Calculated properties

Q: What does r²SCAN give for the Br_i defect in hexagonal N1 Ta1 (space group P-62m, No. 189) (minimum-energy configuration, Br_N plus kicked-out N, Br coordination 5 Ta + 4 N, off-lattice host N)?
A: The Br LVM energy (lowest of 3 modes, fixed host) is 32 meV, the second-lowest of the three local vibrational mode energies of Br (host atoms fixed) is 35 meV and the highest of the three localised-mode energies of bromine (frozen host) is 44 meV.

Task: estimate the r²SCAN result for bromine trapped by the tungsten vacancy in hexagonal C1 W1 (space group P-6m2, No. 187) (Br adjacent to 6 C and 2 W).
Answer: Br LVM energy (lowest of 3 modes, fixed host) 14 meV, second-lowest of the three local vibrational mode energies of Br (host atoms fixed) 18 meV and highest of the three localised-mode energies of bromine (frozen host) 22 meV